Computed values

crystal & symmetry & functional & result \\
\hline
Ir$_3$Te$_4$Se$_2$ & C2/m, no. 12 & r2SCAN & bare plasma frequency ω$_{pl}$ 2.12 eV; rms Fermi velocity ⟨v_F²⟩^(1/2) 3.15 ×10⁵ m/s; figure of merit ρ$_{0λ}$ 37.2 ×10⁻¹⁶ Ω m²; ħω_p,min 1.61 eV; largest intraband plasma frequency 2.45 eV; ρλ product along the best axis 30.7 ×10⁻¹⁶ Ω m² \\
6H-perovskite Ba$_3$YbRu$_2$O$_9$ & - & r2SCAN & bare plasma frequency ω$_{pl}$ 0.23 eV; rms Fermi velocity ⟨v_F²⟩^(1/2) 0.65 ×10⁵ m/s; figure of merit ρ$_{0λ}$ 715 ×10⁻¹⁶ Ω m²; ħω_p,min 0.05 eV; largest intraband plasma frequency 0.28 eV; ρλ product along the best axis 509 ×10⁻¹⁶ Ω m² \\
Y$_6$BiP$_2$S$_3$ & C2/m, no. 12 & r2SCAN & bare plasma frequency ω$_{pl}$ 3.56 eV; rms Fermi velocity ⟨v_F²⟩^(1/2) 5.99 ×10⁵ m/s; figure of merit ρ$_{0λ}$ 24.4 ×10⁻¹⁶ Ω m²; ħω_p,min 2.71 eV; largest intraband plasma frequency 4.16 eV; ρλ product along the best axis 18.7 ×10⁻¹⁶ Ω m² \\
Cu$_2$Au$_3$Zn & Cmmm, no. 65 & r2SCAN & bare plasma frequency ω$_{pl}$ 8.37 eV; rms Fermi velocity ⟨v_F²⟩^(1/2) 12.0 ×10⁵ m/s; figure of merit ρ$_{0λ}$ 8.61 ×10⁻¹⁶ Ω m²; ħω_p,min 8.32 eV; largest intraband plasma frequency 8.43 eV; ρλ product along the best axis 8.35 ×10⁻¹⁶ Ω m² \\
Mg$_2$Ir$_3$PtSi$_4$ & P$\bar{4}$m2, no. 115 & r2SCAN & bare plasma frequency ω$_{pl}$ 4.08 eV; rms Fermi velocity ⟨v_F²⟩^(1/2) 5.33 ×10⁵ m/s; figure of merit ρ$_{0λ}$ 16.6 ×10⁻¹⁶ Ω m²; ħω_p,min 2.91 eV; largest intraband plasma frequency 4.56 eV; ρλ product along the best axis 13.4 ×10⁻¹⁶ Ω m² \\
Pd$_8$AuIn$_2$ & C2/m, no. 12 & r2SCAN & bare plasma frequency ω$_{pl}$ 4.78 eV; rms Fermi velocity ⟨v_F²⟩^(1/2) 6.01 ×10⁵ m/s; figure of merit ρ$_{0λ}$ 14.1 ×10⁻¹⁶ Ω m²; ħω_p,min 4.20 eV; largest intraband plasma frequency 5.19 eV; ρλ product along the best axis 12.8 ×10⁻¹⁶ Ω m² \\
CaIr2Ge2 & P4/nmm & r2SCAN & bare plasma frequency ω$_{pl}$ 4.02 eV; rms Fermi velocity ⟨v_F²⟩^(1/2) 5.30 ×10⁵ m/s; figure of merit ρ$_{0λ}$ 17.3 ×10⁻¹⁶ Ω m²; ħω_p,min 2.10 eV; largest intraband plasma frequency 4.70 eV; ρλ product along the best axis 12.9 ×10⁻¹⁶ Ω m² \\
SrCdSi & P6$_3$/mmc, no. 194 & r2SCAN & bare plasma frequency ω$_{pl}$ 0.79 eV; rms Fermi velocity ⟨v_F²⟩^(1/2) 3.00 ×10⁵ m/s; figure of merit ρ$_{0λ}$ 300 ×10⁻¹⁶ Ω m²; ħω_p,min 0.51 eV; largest intraband plasma frequency 0.90 eV; ρλ product along the best axis 262 ×10⁻¹⁶ Ω m² \\
TaVPd$_4$ & C2/m, no. 12 & r2SCAN & bare plasma frequency ω$_{pl}$ 3.02 eV; rms Fermi velocity ⟨v_F²⟩^(1/2) 3.55 ×10⁵ m/s; figure of merit ρ$_{0λ}$ 21.3 ×10⁻¹⁶ Ω m²; ħω_p,min 2.65 eV; largest intraband plasma frequency 3.36 eV; ρλ product along the best axis 17.0 ×10⁻¹⁶ Ω m² \\
Fe$_3$Co$_2$ & R$\bar{3}$m, no. 166 & r2SCAN & bare plasma frequency ω$_{pl}$ 6.89 eV; rms Fermi velocity ⟨v_F²⟩^(1/2) 6.99 ×10⁵ m/s; figure of merit ρ$_{0λ}$ 8.84 ×10⁻¹⁶ Ω m²; ħω_p,min 6.84 eV; largest intraband plasma frequency 6.99 eV; ρλ product along the best axis 8.19 ×10⁻¹⁶ Ω m² \\
Sr$_3$Rh$_2$Ga$_2$ & Pbcm, no. 57 & r2SCAN & bare plasma frequency ω$_{pl}$ 1.78 eV; rms Fermi velocity ⟨v_F²⟩^(1/2) 2.67 ×10⁵ m/s; figure of merit ρ$_{0λ}$ 45.0 ×10⁻¹⁶ Ω m²; ħω_p,min 1.54 eV; largest intraband plasma frequency 2.00 eV; ρλ product along the best axis 35.7 ×10⁻¹⁶ Ω m² \\
Ti$_4$N & Pm$\bar{3}$m, no. 221 & r2SCAN & bare plasma frequency ω$_{pl}$ 2.83 eV; rms Fermi velocity ⟨v_F²⟩^(1/2) 2.66 ×10⁵ m/s; figure of merit ρ$_{0λ}$ 17.1 ×10⁻¹⁶ Ω m² \\